Calculated properties

| Crystal | System | Functional | Remark | Principal ¹³C hyperfine value (smallest in size) [MHz] | Principal ¹³C hyperfine value (middle in size) [MHz] | Principal ¹³C hyperfine value (largest in size) [MHz] | Core-polarization part of the isotropic ¹³C hyperfine coupling [MHz] |
|---|---|---|---|---|---|---|---|
| 4H-SiC | O_C–Oᵢ pair, 4H polytype, charge +1, spin 1/2, on the hexagonal site of C, about Cs symmetry, nucleus: C with 4 Si at 1.87 to 1.89 Å, 4.68 Å from the atom with the most spin | DFT-HSE06 | this charge is never the stable one | 16.0 | 16.2 | 21.2 | -1.38 |